Computed values

BaEr2NiO5 [Immm] by r²SCAN+U => calculated density 8.43 g/cm³, energy above the convex hull of competing phases 12 meV/atom
Th2Al3Si [Pmm2, #25] by r2SCAN meta-GGA => calculated density 7.03 g/cm³, energy above the convex hull of competing phases 6 meV/atom, atomisation energy per atom 5.10 eV per atom, D(E_F) 0.68 per eV per atom
CsSnSeS2 [P-1] by r²SCAN+rVV10 => calculated density 4.22 g/cm³, energy above the convex hull of competing phases -2 meV/atom, atomisation energy per atom 3.48 eV per atom
AsTe2 [C2/m, #12] by rev-vdW-DF2 => calculated density 6.31 g/cm³, energy above the convex hull of competing phases 48 meV/atom, D(E_F) 0.45 per eV per atom